| formula | symmetry | case | theory | remark | E_surf [J m⁻²] | measured |
|---|---|---|---|---|---|---|
| ZnTe | F-43m | (331) surface | r²SCAN | may be polar | 0.47 | ZnTe (F-43m): surface energy = 0.56 J/m² ((110) face, fracture energy, fracture experiments) |
| Nb12AlSiSb2(311) surface | Fm-3 | - | GGA-PBEsol | - | 2.27 | - |
| tetragonal double perovskite Ba2HoTaO6(001) surface | - | - | r²SCAN | - | 1.16 | - |
| TaNiAs2(101) surface | Pnma | alternative slab cut, spin polarization off | r²SCAN | - | 0.86 | - |
| LiNbO3-type LiTaO3(02-21) surface | - | - | r²SCAN | - | 1.39 | - |
| PrPd6Si4(20-21) surface | P-6m2 | - | r²SCAN | - | 1.22 | - |
| SrLa4Ti4O15(0001) surface | P321 | - | r²SCAN | - | 0.82 | - |
| ScTc3C | Pm-3m | (110) surface | GGA-PBEsol | - | 2.64 | - |
| rock-salt PbPo(211) surface | - | - | r2SCAN+rVV10 | - | 0.45 | - |
| ScCuCd | P-62m | (11-21) surface | GGA-PBEsol | - | 1.29 | - |
| Nb6SnSb | Pm-3 | (111) surface | r²SCAN | - | 2.07 | - |
| MoNiB2(210) surface | Pnma | non-spin-polarized | r²SCAN | - | 2.52 | - |